optB88-vdW//r2SCAN+rVV10 predicts that the reaction SiH2(NEt2)2 → SiH2(NEt2)* + NEt2* (SiH2(NEt2)2 = bis(diethylamino)silane) at a full inhibitor layer of (dimethylamino)trimethylsilane (bound by SiMe3(NMe2) → SiC5H14N* + ½ H2; 2.0 per nm²) on clean W(110) surface (cell footprint 1.48 nm²) (remark: not checked against measurements; other bonds change too; the inhibitors move aside, over an unknown barrier; the top may be a constrained point on the way into the layer) has a saddle-point energy relative to the isolated reactants of 0.05 eV and a ΔE_TS, inhibited minus uninhibited surface, each at its best site of 3.06 eV.
DFT-LDA gives a bilayer of WSSe (S-W-Se from the bottom) in AbA BcB stacking (sites lettered from the bottom, anions in capitals) (remark: not checked against measurements) a valence band edge E_v relative to the vacuum above the top surface of -4.645 eV and a CBM energy referenced to the top-surface vacuum level of -3.564 eV.
CCSD(T)//ωB97X-D3(BJ) gives AlOBr → AlBr + O (gas phase) (remark: not checked against measurements) a D_0 of 4.38 eV.
ωB97X-D3(BJ) gives the transition state of the gas-phase reaction Al(CH3CH(CH3)O)(CH3)2 + cyclo[OSiH2OSiH2OSiH2OSiH2] → Al(OSiH2OSiH2OSiH2OSiH2OCH(CH3)2)(CH3)2 (singlet path, step 2 of 2; second reactant: a molecular model of a siloxane ring of four Si; surface modeled: silica) a magnitude of ν_imag of 80 cm⁻¹ and a net Hirshfeld charge on the first reactant moiety of 0.09 e.
ωB97X-D3(BJ) predicts that gaseous Cu(acac)(C2H4) (name: (acetylacetonato)(ethylene)copper) has a Cu Hirshfeld charge of 0.46 e, an acac ligand charge (Hirshfeld) of -0.42 e and a stockholder (Hirshfeld) charge on the coordinated ethene of -0.03 e.
r2SCAN+rVV10 gives RuCp2 adsorbed on dried amorphous SiO2, with strained, exposed Si and 1.4 free OH per nm² (coverage 0.69 × 10¹⁴ cm⁻², molecular state) (remark: one small patch, and a learned potential made the glass; the surface is metastable, as it has a lower form) a distortion energy of the surface on adsorption of 0.04 eV, an adsorbate distortion energy of 0.02 eV, an adsorbate-surface interaction energy E_int at the adsorbed geometry of -0.87 eV and a nonlocal vdW term of the adsorption energy of -0.47 eV.
r2SCAN-D4//ωB97X-D3(BJ) gives the electron-induced dipolar dissociation of gaseous HOF into F⁻ and OH⁺ (remark: not checked against measurements) a thermochemical threshold at 0 K of 11.70 eV.
HSE06 hybrid DFT predicts that an As atom (bonded to 4 In at 2.63 to 2.64 Å; 8.2 Å into the InAs from the interface) in a stack of Al2O3 on InAs(001) (In-term.) (remark: one small model of the interface) has a ground-state IAO charge of As of -0.26 e.
CCSD(T)//PBE0-D3(BJ) predicts that the gas-phase reaction Y(NEt2)3 + NH3 → Y(NH2)(NEt2)2 + HNEt2 (remark: not checked against measurements) has a reaction enthalpy at 298 K of 12.0 kJ mol⁻¹.
rev-vdW-DF2//r2SCAN+rVV10 predicts that the reaction O-H* + HfCp2Cl2 → O-Hf(C5H5)Cl2* + CpH (HfCp2Cl2 = dichlorobis(cyclopentadienyl)hafnium) at a full inhibitor layer of (dimethylamino)trimethylsilane (bound by SiMe3(NMe2) + H* → SiC3H9* + C2H7N; 2.5 per nm²), less one molecule per cell, on amorphous HfO2 surface bearing 6.7 OH groups per nm² (cell footprint 1.19 nm²) (remark: not checked against measurements; from a constrained structure, not a true saddle; one patch of a glass that a learned potential made) has a saddle-point energy relative to the isolated reactants of 1.52 eV, a reaction barrier from the adsorbed state of 2.47 eV and a ΔE_TS, inhibited minus uninhibited surface, each at its best site of 1.94 eV.
harmonic transition-state theory on rev-vdW-DF2 gives the reaction Mo((CH3)3CN)2(N(CH3)2)2* + H* → Mo((CH3)3CN)2(N(CH3)2)* + HN(CH3)2* on Mo/N-terminated β-Mo2N(001) (remark: this method missed its lab check on barriers; the program warned about an electronic state; the saddle is only one stage's, and another may be higher; DFT didn't follow the whole path) a log10 of the forward reaction rate per site in s⁻¹ at unit coverages and 200 °C of -5.6, a log10 of the forward reaction rate per site in s⁻¹ at unit coverages and 300 °C of -2.3, a log10 of the forward reaction rate per site in s⁻¹ at unit coverages and 400 °C of 0.0 and a log10 of the site-normalized backward rate constant in s⁻¹ at unit coverages, 300 °C of -2.5.
r2SCAN meta-GGA predicts that the (211) face of RuAl (ruthenium aluminide) in Pm-3m, no. 221 (slab thickness 15.8 Å, 1×1 surface unit cell, geometry optimized, interplanar distance at the cut 1.22 Å, mixed Ru/Al termination on both faces, Ru at depth 0.03 Å from the uppermost atom) (remark: r2SCAN probably overstates the clean faces' magnetism) has a vertical shift from the bulk lattice site (positive towards the vacuum) of -0.12 Å, a displacement parallel to the surface from the ideal bulk site of 0.07 Å, a Bader charge of -1.49 e, a d_min(Ru-Al) of 2.503 Å and an on-site magnetic moment m of 0.78 μ_B.
r2SCAN+rVV10//rev-vdW-DF2 predicts that the reaction N2* → 2 N* on N-terminated ε-TaN(10-11) (remark: not checked against measurements) has a surface reaction energy ΔE, each adsorbate in its own cell of -1.34 eV.
r2SCAN+rVV10 gives S at the Ir(111)/bilayer graphene coincidence interface (solute coverage of one atom per 0.83 nm², surface unit cells matched 13:16, relative rotation 13.9°, -0.5% and -0.5% strain on graphene) (remark: not checked against measurements; an idealized interface, with no sites tried inside the graphene) a ΔE_seg (free surface) for a solute moving from a bulk Ir substitutional site onto the Ir fracture surface, negative if bound of -5.12 eV.
transition-state theory on optB88-vdW//r2SCAN+rVV10 predicts that the reaction Ru(PhEt)(Et-chd) → Ru(PhEt)* + Et-chd (Ru(PhEt)(Et-chd) = (1-ethyl-1,4-cyclohexadiene)(ethylbenzene)ruthenium) on amorphous Al2O3 surface bearing 7.2 OH groups per nm² (1.11 nm² supercell, gas pressure 10 Pa) (remark: r2SCAN+rVV10 missed its lab check on sticking probabilities; a lower path may exist; an upper limit; from a constrained structure, not a true saddle; one patch of a glass that a learned potential made; the slab has a lower form; with estimated vibrations) has a log10(r_net / s⁻¹) per site at 150 °C, competing reactions neglected of -19.4, a log10(r_net / s⁻¹) per site at 250 °C, competing reactions neglected of -14.7, a log10(r_net / s⁻¹) per site at 350 °C, competing reactions neglected of -12.4 and a log10(r_net / s⁻¹) per site at 450 °C, competing reactions neglected of -10.7.
detailed balance with unit sticking on r2SCAN+rVV10//rev-vdW-DF2 predicts that Co(acac)2 adsorbed on Co/Si-terminated CoSi(100) (acac: acetylacetonate) (remark: the same calculation in rev-vdW-DF2 missed its lab check on binding energies; may be bound too weakly, as this method favours another spin; the slab's lower magnetic state isn't used) has a log10 of the desorption rate constant in s⁻¹ at 200 °C of -9.8, a log10 of the desorption rate constant in s⁻¹ at 300 °C of -4.7 and a log10 of the desorption rate constant in s⁻¹ at 400 °C of -1.1.
PBE0-D3(BJ)//ωB97X-D3(BJ) predicts that the gas-phase dissociative ionization e⁻ + HfF4(OMe2) → HfF3(OMe2)⁺ + F + 2 e⁻ (remark: not checked against measurements) has a thermochemical threshold at 0 K of 12.45 eV.
harmonic transition-state theory on rev-vdW-DF2 gives the reaction SiBrN(CH3)2* → SiN(CH3)2* + Br* on Si-terminated hexagonal MoSi2(10-11) (remark: this method missed its lab check on barriers; the surface itself rearranges) a log10 of the site-normalized backward rate constant in s⁻¹ at unit coverages, 300 °C of 4.7.
harmonic transition-state theory on rev-vdW-DF2 predicts that the surface reaction cyclo[C(CHC)CHCHCHCH](a) → CHCHCHC(CH)CHC(a) on the Rh(111) facet (remark: this method missed its lab check on barriers) has a decadic logarithm of the forward rate coefficient in s⁻¹ at 200 °C of 0.9, a decadic logarithm of the forward rate coefficient in s⁻¹ at 300 °C of 3.0, a decadic logarithm of the forward rate coefficient in s⁻¹ at 400 °C of 4.5 and a log10(k_rev/s⁻¹) at 300 °C of 7.6.
transition-state theory on HSE06-D3(BJ)//r2SCAN+rVV10 gives the reaction N-H* + Ru(tmm)(CO)3 → N-Ru(CO)3(tmm·H)* (Ru(tmm)(CO)3 = tricarbonyl(trimethylenemethane)ruthenium) at a full inhibitor layer of trichloro(propyl)silane (bound by Si(nPr)Cl3 + H* → SiC3H7Cl2* + HCl; 2.6 per nm²) on amorphous Si3N4, surface groups: 4.3 NH2/nm² + 4.3 NH/nm² (1.16 nm² supercell, gas pressure 10 Pa) (remark: not checked against measurements; a higher saddle may lie on the way; from a constrained structure, not a true saddle; its edge-sharing tetrahedra may be unusually reactive; one patch of a glass that a learned potential made; the slab has a lower form; with estimated vibrations) a log10[k(250 °C)/s⁻¹] for the adsorbed precursor state reacting of -15.7.
r2SCAN+rVV10 predicts that polar orthorhombic (Pca21) HfO2 with Lu on 6.25% of the cation sites and Ta on 6.25% of the cation sites (stress-free, one quasi-random Hf28Lu2Ta2O64 cell, uniform polarization reversal with the polar and spacer layers swapping roles) (remark: this method missed its lab check; another path to the same state is lower; real films switch at far lower fields) has an intrinsic switching field from the maximum slope of the energy path, forward of 15.7 MV/cm and an intrinsic coercive field from the maximum slope of the switching path, backward of 15.6 MV/cm.
scalar-relativistic Hartree-Fock gives the Rh–Sb pair (neutral atoms, isolated) (lowest electronic state found, relative to the separated-atom limit) (remark: not checked against measurements) a V(r = 0.35 Å) of 8802.9 eV, a V(r = 0.4 Å) of 6070.9 eV, a V(r = 0.45 Å) of 4386.4 eV, a V(r = 0.5 Å) of 3266.9 eV, a V(r = 0.6 Å) of 1870.5 eV and a V(r = 0.7 Å) of 1075.0 eV.
r2SCAN meta-GGA gives interstitial Ru (Ru_i) diffusion in TiTaN2 in I41/amd, no. 141 (chemically ordered alloy) a Bader charge on Ru at the saddle point of -0.14 e, a m_Ru at the TS of 0.0 μ_B, a saddle-point relaxation volume of 23.5 Å^3, a closest Ru-N contact in the saddle-point configuration of 1.95 Å, a closest Ru-Ti contact in the saddle-point configuration of 2.01 Å and a closest Ru-Ta contact in the saddle-point configuration of 2.40 Å.
rev-vdW-DF2 gives the step in which adsorbed CH3N(CH3)CH2CHN(CH3)CH3 and adsorbed O react to give adsorbed CH3N(CH3)CH2CN(CH3)CH3 and adsorbed OH on Ni(111) a r(C···H) of the scissile bond in the transition structure of 1.51 Å, a d(H–O) at the transition state for the incipient bond of 1.28 Å, a magnitude of the TS imaginary frequency with the slab atoms held fixed of 1586 cm⁻¹, a q_Bader(ads) at the TS of -0.93 e and a zero-point energy correction to the forward activation energy of -0.17 eV.
ωB97M-V//PBE0-D3(BJ) gives gaseous [Mo(OEt)4]2 (remark: a ground state's spin is unsure) an energy of the broken-symmetry singlet relative to the quintet of 17.8 kJ/mol.
HSE06//r2SCAN+rVV10 predicts that Si(111)-H surface (one H on each top Si atom) at an adsorbed HF coverage of 1.7 per nm² (simulation cell with a 1.15 nm² cross-section parallel to the surface) (remark: a rebuilt layer, which a real surface needn't reach; r2SCAN+rVV10 missed its lab check on level shifts) has a valence band edge of the slab, referenced to the vacuum level of -5.47 eV and a LUMO energy of the slab with respect to the vacuum level of -3.67 eV.
r2SCAN+rVV10 predicts that TiO2 in the anatase structure with 1 interstitial Be accompanying 1 Be-for-Ti substitution per 16 formula units (lowest in energy of the arrangements tried, cell shape and volume relaxed, space group P1) (remark: not checked against measurements) has a shortest unit-cell edge of 3.772 Å, a second-largest lattice parameter of 3.779 Å, a longest cell parameter of 9.526 Å, a volume per formula unit of 33.94 Å^3 and a maximum displacement from an ideal lattice site of 0.81 Å.
r2SCAN meta-GGA predicts that the O–vacancy complex (O_N–V_B) in h-boron nitride in P63/mmc, no. 194 (at the experimental lattice parameters, charge state -2) has a 2-atom average of the B net atomic charge (Bader) at 1.9 Å from the defect center of 2.27 e, a 2-atom average of the N net atomic charge (Bader) at 2.3 Å from the defect center of -2.18 e, a Q_N (Bader, single atom at r = 2.5 Å from the defect centre) of -2.21 e, a Q_N (Bader, single atom at r = 2.6 Å from the defect centre) of -2.21 e, a Q_B (Bader, single atom at r = 2.6 Å from the defect centre) of 2.22 e and a Q_B (Bader, single atom at r = 2.7 Å from the defect centre) of 2.22 e.
optB88-vdW//rev-vdW-DF2 gives *SiF2 → *SiF + *F over Mo(111) (remark: the same calculation in rev-vdW-DF2 missed its lab check) a reaction barrier measured from the adsorbed reactant of 0.25 eV and an apparent activation energy relative to the gas-phase reactant of -2.64 eV.
PBEsol ΔSCF on r2SCAN+rVV10 geometries gives a surface Ti atom (bonded to 6 O; 1.5 Å below the adsorbate-free surface's top heavy atom) beside the adsorbed product of the step O-H* + TiCl4 → O-TiCl3* + HCl on hydroxylated anatase TiO2(001) at a terminal OH coverage of 4.7 nm⁻² (areal coverage of 0.78 per square nanometer) (remark: its lab check passed, but had no case like this; the real surface's full reconstruction is left out; its calibration, in a metal, may not carry over; the product may have lower forms; less sure, as electrons probably drifted into a level that the hole pulls down; less sure for a transition metal in a compound) a Ti 2p3/2 binding energy (referenced to the vacuum level of the adsorbate-free surface, calibrated to one measured line) of 462.99 eV.
HSE06 hybrid DFT gives a gallium–oxygen divacancy (V_Ga–V_O) in InGaZnO4 (IGZO) in P2/m, no. 10 (Ga and Zn ordered in rows, charge 0, spin 1/2, on the O site with 2 Ga and 2 Zn at a mean 1.99 Å, about C1 symmetry, nucleus: Zn with 4 O at 1.96 to 1.99 Å, 1.99 Å from the atom with the most spin) (remark: the isotropic part lacks core polarization) a ⁶⁷Zn HFC tensor eigenvalue of least magnitude of -14.8 MHz, a middle ⁶⁷Zn A-tensor principal value (ordered by magnitude) of -15.4 MHz and a ⁶⁷Zn principal hyperfine coupling constant (largest in magnitude) of -18.9 MHz.
r2SCAN meta-GGA predicts that Y_Ir at the (111) CTB in Ir (iridium) in Fm-3m, no. 225 (remark: this method missed its lab check; the reference site may not be converged) has a Δγ per 1% of sites (dilute random solution estimate) of -10.5 mJ/m².